First-principles data

1. CdZn3O4 (P-43m): PBE m_h* (harmonic average over directions) 0.261 m_e
2. Pb2ZnF6 (I4/mmm), under an applied pressure of 7.5 GPa: optB88-vdW m_h* (harmonic average over directions) 1.221 m_e
3. zinc blende SiGe, -1% [111] uniaxial strain: PBEsol m_h* (harmonic average over directions) 0.150 m_e, energy difference ΔE with respect to the unstrained lattice 1.123 meV per atom, uniaxial stress σ (positive in tension) -1.621 GPa
4. O3-NiO2, biaxially strained by +2.4% in the (0001) plane, cell otherwise fixed: LDA m_h* (harmonic average over directions) 3.512 m_e, energy difference ΔE with respect to the unstrained lattice 15.35 meV per atom, average in-plane normal stress (+ tensile, − compressive) 9.665 GPa
5. Ga2Al2GeO8 (C2/m): PBEsol m_h* (harmonic average over directions) 2.806 m_e
6. Pb2ZrTiO6 (P4/mmm): WC (remark: doubtful) m_h* (harmonic average over directions) 0.455 m_e
7. Na3BaLuSe4 (P-43m): PBEsol m_h* (harmonic average over directions) 1.171 m_e
8. 27R-SiC, under biaxial strain of +1% in the (0001) plane: LDA m_h* (harmonic average over directions) 0.641 m_e [experiment: unstrained SiC (6H, P63mc): hole mass 1 m_e]
9. InGaO3 (Cm), +0.75% uniaxial strain along [010]: PBEsol (remark: doubtful) m_h* (harmonic average over directions) 3.443 m_e
10. MgCd2Zn3O6 (P3m1), under biaxial strain of +2% in the (0001) plane: LDA (remark: doubtful: the gap is so narrow that the bands may be inverted) m_h* (harmonic average over directions) 0.445 m_e
11. Ta2O5 (Pmm2), +2% biaxial strain in the (001) plane, other dimensions held: PBE m_h* (harmonic average over directions) 1.910 m_e, energy difference ΔE with respect to the unstrained lattice 13.03 meV per atom, average in-plane normal stress (+ tensile, − compressive) 8.608 GPa
12. Be2Zn2S3Se (P3m1): PBEsol m_h* (harmonic average over directions) 0.493 m_e, Hill-averaged shear modulus G_H 43.01 GPa, VRH-averaged elastic modulus E 109.9 GPa, c11 139.6 GPa, c12 56.07 GPa